## WNi9Ge2 [P4/mmm, No. 123]
r2SCAN results
average Bader charge of W: 0.84 e
average Bader charge of Ni: -0.13 e
average Bader charge of Ge: 0.15 e

## Ge2SiSe4 [P21/c, No. 14]
r2SCAN+SOC results
VB spin splitting: 0.00 meV
linear-in-k valence-band spin-splitting parameter: 0.00 eV Å
CB spin splitting: 0.00 meV
spin-splitting parameter α of the conduction band: 0.00 eV Å

## Fr3(B12H12)At [R-3m, No. 166]
r2SCAN shifted to the HSE06 gap+SOC results
direct-transition absorption onset at α = 1 × 10⁴ cm⁻¹: 4.12 eV
calculated excess of the optical onset over the energy gap: 0.07 eV
direct-transition absorption onset at α = 10 × 10⁴ cm⁻¹: 5.31 eV
direct-transition absorption coefficient α(589 nm): 0.00 per μm
limiting efficiency of a 0.5-micrometre-thick solar cell based on the direct absorption spectrum: 0.0 %

## Tl2U2S5 [Cmce, No. 64]
r2SCAN+rVV10 results
electron density-of-states effective mass: 9.3 m_0
N_C (300 K): 7.1e+20 per cm³
energy separation to the next conduction band of the same spin: 0.03 eV
hole effective mass: 5.5 m_0
hole DOS effective mass: 3.6 m_0
effective density of states in the valence band at 300 K: 1.7e+20 per cm³

## KPbCuBr5 [C2/c, No. 15]
r2SCAN+U+rVV10 results
mean K Bader volume: 23.5 Å3
mean Pb Bader volume: 24.9 Å3
mean Cu Bader volume: 15.1 Å3
mean Br Bader volume: 41.1 Å3

## La6Sb2Se3S [C2/m]
r2SCAN+rVV10 results
maximum ρλ over the transport axes: 31.7 ×10⁻¹⁶ Ω m²

## Ca2Ni3CuSb4 [P-4m2, No. 115]
r2SCAN results
EFG V_zz (Ca): 0.78 ×10²¹ V/m²
EFG asymmetry parameter η at the Ca site: 0.42
magnitude of the Ca quadrupole coupling constant: 0.766 MHz
highest nuclear quadrupole resonance frequency of calcium: 0.161 MHz
EFG V_zz (Cu): -0.34 ×10²¹ V/m²
EFG asymmetry parameter η at the Cu site: 0.00

## Y3AuGa3 [C2/m]
r2SCAN results
density of states at the Fermi level: 0.39 per eV per atom

## Sr2SiTe2Se2 [P21/m, No. 11]
r2SCAN+rVV10 results
pressure derivative of the band gap: -99.9 meV/GPa
calculated band-gap deformation potential dE_g/d ln V: 3.41 eV
calculated derivative of the smallest direct gap with respect to ln V: 1.43 eV
bulk modulus of elasticity: 34.1 GPa

## Ta2Te3Se [P-6m2, No. 187]
HSE06 results
calculated energy band gap: 0.00 eV

## TiMo [Pmmn]
r2SCAN results
spectral width of the hyperbolic regime: 0.00 eV
avg. Im ε_inter for λ from 800 to 2500 nm: 52

## CrFeCo14 [P4/mmm, No. 123]
r2SCAN results
per-atom electron population of the occupied Cr(3d) states: 5.1
chromium 3d band centre (filled states only, Fermi level at zero): -3.07 eV
per-atom electron population of the occupied Fe(3d) states: 6.7
iron 3d band centre (filled states only, Fermi level at zero): -3.25 eV
per-atom electron population of the occupied Co(3d) states: 7.8
cobalt 3d band centre (filled states only, Fermi level at zero): -2.94 eV

## Na2CaMgSb2 [Pmc21, No. 26]
r2SCAN+rVV10 results
electron density-of-states effective mass: 0.93 m_0
N_C (300 K): 2.2e+19 per cm³
spacing of the two lowest CBs: 0.28 eV
hole effective mass: 0.41 m_0
hole DOS effective mass: 0.69 m_0
effective density of states in the valence band at 300 K: 1.5e+19 per cm³

## YMnF7 [P21/c]
HSE06 results
calculated energy band gap: 5.15 eV

## Cs3CaHg2Cl9 [P-3m1, No. 164]
r2SCAN+rVV10 results
electron density-of-states effective mass: 0.30 m_0
N_C (300 K): 4.2e+18 per cm³
spacing of the two lowest CBs: 2.91 eV
hole effective mass: 1.7 m_0
hole DOS effective mass: 5.6 m_0
effective density of states in the valence band at 300 K: 3.3e+20 per cm³

## Rb3K4LiCl8 [C2/m, No. 12]
r2SCAN+rVV10 results
VB1–VB2 splitting: 0.00 eV

## ZnNiPtO4 [Imma, No. 74]
r2SCAN+U results
absolute local spin moment on Ni including SOC: 1.68 μB

## SrCaCuGe3 [Fmmm, No. 69]
r2SCAN results
ε″ (interband, 3 eV): 13
ε″ (interband, 5 eV): 7.3

## La4PtAl12 [Im-3m, No. 229]
r2SCAN results
average Bader charge of La: 1.06 e
average Bader charge of Pt: -3.25 e
average Bader charge of Al: -0.08 e

## CsCe2Se5 [Cmcm, No. 63]
r2SCAN+rVV10 results
selenium 4p band centre (filled states only, Fermi level at zero): -2.44 eV

## Co9FeO20 [P-1, No. 2]
r2SCAN+U+rVV10 results
per-atom electron population of the occupied Co(3d) states: 6.9
band center ε_3d − E_VBM of occupied Co states: -3.92 eV
per-atom electron population of the occupied Fe(3d) states: 5.6
band center ε_3d − E_VBM of occupied Fe states: -6.02 eV
per-atom electron population of the occupied O(2p) states: 4.8
band center ε_2p − E_VBM of occupied O states: -3.45 eV

## ThMn12-type ZrFe12
r2SCAN results
density of states at the Fermi level: 0.54 per eV per atom

## Ta4VTe4 [Pbam]
r2SCAN+rVV10 results
calculated band gap with SOC: 0.00 eV

## Nb6MnAl2 [P-62m, No. 189]
r2SCAN results
L*: 80
CIELAB a* (+ red, − green): 1
CIE 1976 b* coordinate: 0.00
C* value in CIELAB color space: 1